YMn2O5 in Pbam, ion: O, by: vacancy, directions: 3 | a learned potential (on structures that it relaxed and DFT didn't) | E_m(V_O) for 3D percolation (MLIP): 2.18 eV